Computed values

## Ta4Nb2N3 (C2/m)
r2SCAN+rVV10 results
remark: doubtful: it includes the strain energy of another functional's geometry
energy of mixing from Nb2N and Ta2N in the P-31m structure: -3.347 meV/atom